DFT results

Q: What does r²SCAN give for ScHfZr2N4 [P2/m]?
A: The a is 5.556 Å, the b-axis lattice constant is 3.213 Å and the c lattice constant is 5.581 Å.

Q: What does r²SCAN give for Al-site Si in RuNiGaAl [Pmmm, orthorhombic] (1 out of 8)?
A: The a is 3.016 Å, the b-axis lattice constant is 4.067 Å, the c lattice constant is 4.097 Å, the average nearest-neighbor distance at the 8-coordinate dopant site is 2.479 Å and the relative change in volume per atom is -0.386 %.

Task: estimate the DFT-LDA result for Zr2TiGe2 [P4/mbm, tetragonal] (remark: doubtful: it includes the strain energy of another functional's geometry).
Answer: formation energy per atom -0.8 eV per atom

Task: estimate the AM05 result for AuSnSb [F-43m].
Answer: DOS within ~0.4 eV of EF 0.370 states/eV per atom

Q: What does r²SCAN give for K2SCl4Br2(101) [I4/m, tetragonal] (thickness t = 17.0 Å)?
A: The surface formation energy is 0.1 J m-2.

Task: estimate the GGA-PBEsol result for the (110) surface of Tl2RuCl2Br4 [C2/m] (5.7 Å film).
Answer: vacuum work function 5.8 eV

Q: What does MACE-MPA-0 (machine-learned potential) give for vanadium-site Nb (next to 8 V) in V7Ru [Im-3m, cubic] (1 out of 28)?
A: The substitution energy is 0.3 eV.

Task: estimate the PET-OMAD-S (machine-learned potential) result for Sc3Se2S2 [C2/m, monoclinic].
Answer: G_VRH 42.41 GPa, Young's modulus E in the Hill approximation 103.8 GPa, Poisson's ratio (Voigt–Reuss–Hill average) 0.224, longitudinal sound velocity vl (polycrystalline) 5.363 km/s, speed of sound (shear waves, polycrystal) 3.198 km/s and Debye characteristic temperature from elastic data 385.6 K